Simulation summary

compound & case & theory & remark & result \\
\hline
H-passivated Si(111) (one H per top Si) after 5.2 per nm² of H-to-Cl exchange & one impact of a neutral 25 eV Ar atom, impinging normally, impact parameters 1.16 Å (Cl, 2.0 Å above the top) and 1.16 Å (Si, 0.1 Å below the top), slab 0 K & r2SCAN molecular dynamics & one trajectory, not a mean & end-of-run kinetic energy of the non-escaping atoms at t = 408 fs 5.13 eV; ΔPE at the last time step (408 fs) 9.46 eV; energy dissipated by the damping representing the surrounding solid by the end of the 408 fs run 7.06 eV \\
non-crystalline HfO2 carrying OH at 6.7 nm⁻² & one impact of a neutral 25 eV Ar atom, normal incidence, impact line 1.81 Å from a H atom 0.8 Å below the top and 1.95 Å from an O atom 1.2 Å below the top, slab at 0 K & r2SCAN molecular dynamics & the total energy wasn't well conserved; one trajectory, not a mean; a learned potential made the glass & end-of-run kinetic energy of the non-escaping atoms at t = 241 fs 7.09 eV; ΔPE at the last time step (241 fs) 5.77 eV; energy dissipated by the damping representing the surrounding solid by the end of the 241 fs run 1.99 eV \\
substrate-free single-layer h-BN & one impact of a neutral 35 eV Ar atom, incident along the normal, aimed at a point 0.1 Å from the middle of the widest gap between the top atoms, on a line that passes 1.35 Å from N at the top and 1.38 Å from B at the top, slab at 0 K & r2SCAN molecular dynamics & one trajectory, not a mean & end-of-run kinetic energy of the non-escaping atoms at t = 194 fs 13.11 eV; ΔPE at the last time step (194 fs) 17.54 eV; energy dissipated by the damping representing the surrounding solid by the end of the 194 fs run 2.40 eV \\
initially clean Cu(111) carrying 9.1 Cl per square nanometre & one impact of a neutral 15 eV Ar atom, impinging along the normal, aimed 0.1 Å from the highest Cu, with the line 1.83 Å from an Cl atom 1.6 Å over the top and 1.97 Å from an Cl atom 1.6 Å over the top, surface at 0 K & r2SCAN molecular dynamics & the adsorbed layer starts crowded, so much of this may come from its strain's release; one trajectory, not a mean & end-of-run kinetic energy of the non-escaping atoms at t = 374 fs 3.82 eV; ΔPE at the last time step (374 fs) 4.26 eV; energy dissipated by the damping representing the surrounding solid by the end of the 374 fs run 6.51 eV \\
structurally reorganized variant of NH2- and NH-bearing amorphous Si3N4 & one impact of a neutral 25 eV Ne atom, normal incidence, impact line 1.12 Å from a N atom 4.2 Å below the top and 0.41 Å from a Si atom 5.2 Å below the top, slab at 0 K & r2SCAN molecular dynamics & one trajectory, not a mean; a learned potential made the glass & end-of-run kinetic energy of the non-escaping atoms at t = 257 fs 5.46 eV; ΔPE at the last time step (257 fs) 4.55 eV; energy dissipated by the damping representing the surrounding solid by the end of the 257 fs run 11.18 eV \\
Mo(110), with half a layer of O in threefold hollows (2×1) & one impact of a neutral 15 eV Ar atom, incident along the normal, on a line that passes 0.97 Å from Mo 0.1 Å below the top and 1.70 Å from Mo at the top, slab at 0 K & r2SCAN molecular dynamics & one trajectory, not a mean & end-of-run kinetic energy of the non-escaping atoms at t = 301 fs 3.27 eV; ΔPE at the last time step (301 fs) 4.37 eV; energy dissipated by the damping representing the surrounding solid by the end of the 301 fs run 2.18 eV \\
rearranged form of amorphous Al2O3 with F & one impact of a neutral 15 eV Ar atom, incident along the normal, on a line that passes 1.32 Å from F 0.7 Å above the top and 1.45 Å from Al 0.5 Å below the top, slab at 0 K & r2SCAN molecular dynamics & one trajectory, not a mean; a learned potential made the glass & end-of-run kinetic energy of the non-escaping atoms at t = 253 fs 3.75 eV; ΔPE at the last time step (253 fs) 4.55 eV; energy dissipated by the damping representing the surrounding solid by the end of the 253 fs run 4.18 eV \\